[HSE06 + spin-orbit coupling] spinel MgGa2O4 in Fd-3m, holes: thermopower at 600 K for a doping level of 1e+18 cm⁻³ = 893 uV/K, thermopower at 600 K for a doping level of 1e+19 cm⁻³ = 695 uV/K, thermopower at 600 K for a doping level of 1e+20 cm⁻³ = 496 uV/K, thermopower at 600 K for a doping level of 1e+21 cm⁻³ = 300 uV/K
[r²SCAN + spin-orbit coupling] Au3ScO6 in P-1, electrons (remark: The undoped crystal's own electrons and holes change the coefficient by 10 μV/K or more up to 10¹⁸ per cm³ at 900 K, and the second set's often at heavier doping and lower temperature too. Those values hang on the gap, and on giving electrons and holes the same relaxation time. r2SCAN usually makes a gap too narrow. HSE06 gives these bands a gap of 2.52 eV): thermopower at 600 K for a doping level of 1e+18 cm⁻³ = -780 uV/K, thermopower at 600 K for a doping level of 1e+19 cm⁻³ = -581 uV/K, thermopower at 600 K for a doping level of 1e+20 cm⁻³ = -383 uV/K, thermopower at 600 K for a doping level of 1e+21 cm⁻³ = -186 uV/K
[HSE06 + spin-orbit coupling] InCuTeS in Cc, conduction electrons: thermopower at 600 K for a doping level of 1e+18 cm⁻³ = -320 uV/K, thermopower at 600 K for a doping level of 1e+19 cm⁻³ = -145 uV/K, thermopower at 600 K for a doping level of 1e+20 cm⁻³ = -58 uV/K
[HSE06 + spin-orbit coupling] WO3 in P212121, p-type conduction: thermopower at 600 K for a doping level of 1e+18 cm⁻³ = 794 uV/K, thermopower at 600 K for a doping level of 1e+19 cm⁻³ = 596 uV/K, thermopower at 600 K for a doping level of 1e+20 cm⁻³ = 398 uV/K, thermopower at 600 K for a doping level of 1e+21 cm⁻³ = 209 uV/K
[r²SCAN + spin-orbit coupling] BaCaS2O8 in P-3m1, p-type conduction: thermopower at 600 K for a doping level of 1e+18 cm⁻³ = 760 uV/K, thermopower at 600 K for a doping level of 1e+19 cm⁻³ = 562 uV/K, thermopower at 600 K for a doping level of 1e+20 cm⁻³ = 365 uV/K, thermopower at 600 K for a doping level of 1e+21 cm⁻³ = 178 uV/K
[HSE06 + spin-orbit coupling] AgSrSF in P4/nmm, conduction electrons: thermopower at 600 K for a doping level of 1e+18 cm⁻³ = -461 uV/K, thermopower at 600 K for a doping level of 1e+19 cm⁻³ = -267 uV/K, thermopower at 600 K for a doping level of 1e+20 cm⁻³ = -104 uV/K
[HSE06 + spin-orbit coupling] YbClF in P4/nmm, p-type conduction (remark: The holes are so heavy that they may hop rather than move in bands, which the calculation assumes): thermopower at 600 K for a doping level of 1e+18 cm⁻³ = 1025 uV/K, thermopower at 600 K for a doping level of 1e+19 cm⁻³ = 826 uV/K, thermopower at 600 K for a doping level of 1e+20 cm⁻³ = 628 uV/K, thermopower at 600 K for a doping level of 1e+21 cm⁻³ = 429 uV/K
[HSE06 + spin-orbit coupling] ZnC2O4 in P21/c, conduction electrons: thermopower at 600 K for a doping level of 1e+18 cm⁻³ = -813 uV/K, thermopower at 600 K for a doping level of 1e+19 cm⁻³ = -615 uV/K, thermopower at 600 K for a doping level of 1e+20 cm⁻³ = -416 uV/K, thermopower at 600 K for a doping level of 1e+21 cm⁻³ = -220 uV/K